FeTi6N4 (Cmcm); r²SCAN+rVV10; formation energy from the elements -1.55 eV per atom
Pd5Cd2In (I4/mmm); r²SCAN+rVV10; formation energy from the elements -0.48 eV per atom
Pd₄Rh₂Nd₂B (No. 123); r²SCAN; formation energy from the elements -0.82 eV per atom
langasite-type Fe₃Sr₃SbSi₂O₁₄; r²SCAN+U; formation energy from the elements -2.60 eV per atom
In₅CuCa (No. 123); r²SCAN; formation energy from the elements -0.25 eV per atom
GaLiTeS (No. 24); r²SCAN+rVV10; formation energy from the elements -0.92 eV per atom
Tl2HgSnTe4 (I-42m); r²SCAN+rVV10; formation energy from the elements -0.29 eV per atom
Bi₃SnZnLa₂ (No. 115); r²SCAN+rVV10; formation energy from the elements -0.72 eV per atom
LiIr (P-6m2); r²SCAN; formation energy from the elements -0.26 eV per atom
Li₅F₂ (No. 166); r²SCAN+rVV10; formation energy from the elements -1.76 eV per atom
wurtzite-derived orthorhombic zinc tin nitride (No. 33); HSEsol; formation energy from the elements -0.07 eV per atom
Cu₂SiTe₃ (No. 9); r²SCAN; formation energy from the elements -0.11 eV per atom
Mo₂FeKO₈ (No. 164); r²SCAN+U; formation energy from the elements -1.98 eV per atom
cobalt ludwigite (Co₃O₅B); r²SCAN+U; formation energy from the elements -1.66 eV per atom
monoclinic lanthanum orthotantalate; HSE06; formation energy from the elements -3.36 eV per atom
InZn₃AgS₅ (No. 1); r²SCAN; formation energy from the elements -0.81 eV per atom
ScHfN2 (I41/amd); r²SCAN; formation energy from the elements -2.12 eV per atom
manganese mononitride (MnN) (No. 160); HSE06; formation energy from the elements -0.08 eV per atom
FeMg₃O₄ (No. 12); r²SCAN+U; formation energy from the elements -2.63 eV per atom
CaSr₃O₄ (No. 221); r²SCAN; formation energy from the elements -3.01 eV per atom
GaNd₃O₆ (No. 36); HSE06+D3; formation energy from the elements -3.22 eV per atom
rock-salt niobium mononitride; r²SCAN; formation energy from the elements -1.10 eV per atom; vs measured: NbN (phase not stated): formation enthalpy = -59 kcal/mol (298 K)
InCdAgS₃ (No. 20); HSE06; formation energy from the elements -0.63 eV per atom
zinc tungsten oxide (ZnWO₄) (No. 13); r²SCAN+U; formation energy from the elements -2.09 eV per atom; vs measured: formation enthalpy = -1230.9 kJ/mol (monoclinic, 298 K)
SbTeS₄ (No. 10); rev-vdW-DF2; formation energy from the elements -0.05 eV per atom
Ti₄GaN₃ (No. 194); r²SCAN; formation energy from the elements -1.66 eV per atom
InCo₂Y₆ (No. 71); r²SCAN; formation energy from the elements -0.23 eV per atom
CaZn2O3 (Immm); r²SCAN; formation energy from the elements -2.05 eV per atom
germanium(IV) selenide (GeSe₂) (No. 43); HSE06+D3; formation energy from the elements -0.28 eV per atom; vs measured: GeSe2 (phase not stated): formation enthalpy = -90 kJ/mol (298 K)
Ga₄CdBaO₈ (No. 44); r²SCAN; formation energy from the elements -2.14 eV per atom
SnHgAg₂TeSe₃ (No. 1); r²SCANh; formation energy from the elements -0.30 eV per atom
In₂La₆O (No. 225); PBEsol; formation energy from the elements -0.87 eV per atom